DFT results

Mo8NbTa (P4/m), biaxially strained by +1% in the (100) plane by vdW-DF-C09 -> D(E) averaged from about 0.2 eV below to about 0.2 eV above EF 0.519 states/eV per atom
LiPt (Pmmn), at the lattice parameters of PtPd by PBEsol+SOC -> D(E) averaged from about 0.2 eV below to about 0.2 eV above EF 0.615 states/eV per atom